Calculated properties

| Crystal | Case | Functional | Remark | Result |
|---|---|---|---|---|
| bare ruthenium(0001) | reaction Ru(tmm)(CO)3 → C7H5O3Ru* + H* (by C-H scission; Ru(tmm)(CO)3 = tricarbonyl(trimethylenemethane)ruthenium) at a full inhibitor layer of (3-aminopropyl)triethoxysilane (bound by APTES → SiC9H22NO3* + ½ H2; 1.3 per nm²), 1.57 nm² of surface per supercell | r²SCAN+rVV10 | not checked against measurements | transition-state energy (relative to the separated reactants) -0.21 eV; activation barrier (from the adsorbed state) 0.40 eV; shift of the transition-state energy by the inhibitor (inhibited less uninhibited surface, each at its best site) 3.42 eV; reaction energy (from the separated reactants to the adsorbed products) -0.96 eV |
| hydroxylated monoclinic HfO2(-111), with 2.3 terminal OH and 2.3 bridging OH per nm² | reaction O-H* + HfCl4 → O-HfCl3* + HCl at a full inhibitor layer of butanethiol (bound by BuSH + OH* → C4H9S* + H2O; 3.8 per nm²), 1.31 nm² cell | ωB97M-V//r²SCAN+rVV10 | not checked against measurements; from a constrained structure, not a true saddle; the true top may be higher | transition-state energy (relative to the separated reactants) 0.43 eV; activation barrier (from the adsorbed state) 1.68 eV; shift of the transition-state energy by the inhibitor (inhibited less uninhibited surface, each at its best site) 3.02 eV |